First-principles data

We ran HSE on cobalt on a lattice site in Si (charge 0, spin 1/2, about C3v symmetry, nucleus: Si with 1 Co at 2.33 Å and 3 Si at 2.34 to 2.38 Å, 2.33 Å from the atom with the most spin, mean of 3 alike) (remark: not fully relaxed; may be spin-contaminated) and found that its net spin on the atom (in its Voronoi cell) is -0.165 electrons, its net s spin on the atom (in its PAW sphere) is -0.013 electrons, its net p spin on the atom (in its PAW sphere) is -0.082 electrons and its net d spin on the atom (in its PAW sphere) is 0.001 electrons.